Computed values

According to r2SCAN meta-GGA, MoSb₂O₆ [Aea2] (no spin) has a formation enthalpy of -1.7 eV/atom.
According to r2SCAN meta-GGA, La₄MgRu [F4̄3m] has a ⟨ε_2^inter⟩ (λ = 800–2500 nm) of 57.5, an average C_abs/V of a small sphere in water (λ = 700–1350 nm) of 4.0 μm² per μm³ and an average C_abs/V of a small sphere in water (λ = 400–700 nm) of 16.3 μm² per μm³.
At the r2SCAN+U, quasi-harmonic to first order level, Y₄Cr₂TaSbO₁₄ [C2/m] shows a r2SCAN+U mean linear CTE at room temperature of 9.9 ppm/°C, a r2SCAN+U mean CLTE, 300 K to 1000 K of 11.2 ppm/°C, a r2SCAN+U Grüneisen parameter γ at room temperature of 2.15 and a thermal pressure coefficient (∂P/∂T)_V at room temperature (r2SCAN+U) of 5.64 MPa/K.
At the Boltzmann equation in r2SCAN+rVV10 level, BHSe [P6₃mc] (temperature: 300, grain: 20) shows a Tr(κ_L)/3 at room temperature from DFT (r2SCAN) and the Boltzmann transport equation of 27.96 W m-1 K-1, a 300 K lattice thermal conductivity (LTC) in the lowest-κ direction from r2SCAN Boltzmann transport calculations of 1.82 W m-1 K-1, a ratio of maximum to minimum directional lattice thermal conductivity at room temperature from the Boltzmann transport equation with the r2SCAN functional of 22.58, an average phonon linewidth-to-frequency ratio at room temperature from the Boltzmann transport equation with r2SCAN of 1.27 %, an off-diagonal share of the lattice thermal conductivity at room temperature from r2SCAN Boltzmann transport of 0.54 % and an average lattice thermal conductivity at room temperature for a grain size of 20 nm (r2SCAN+rVV10) of 7.3 W m-1 K-1.
According to r2SCAN meta-GGA, Hf2ZrB2C2 [R3m] has a bulk modulus K of 240 GPa.
At the r2SCAN meta-GGA level, Ba₃LaSi₄ [Pmm2] shows a bulk modulus K of 38 GPa.
At the r2SCAN meta-GGA level, In4S3 [Pnnm] shows a formation enthalpy of -0.6 eV/atom.
According to r2SCAN meta-GGA, ScMn2 [Cmcm] has a volume of 17 Å^3/atom.
According to SCAN, Cd2V2O7 [C2/m] has a formation enthalpy of -2.2 eV/atom.
At the r2SCAN meta-GGA level, Ba₃Ni₂Ge₂H₃F [Imm2] shows a total magnetic moment per atom of 0.0 μB/atom.
At the r2SCAN meta-GGA level, the (101) surface of Rh2Ga9 [I4/m] shows a work function Φ of 4.4 eV.
At the r2SCAN meta-GGA level, SrZnAl₃ [I4mm] shows a formation enthalpy of -0.3 eV/atom.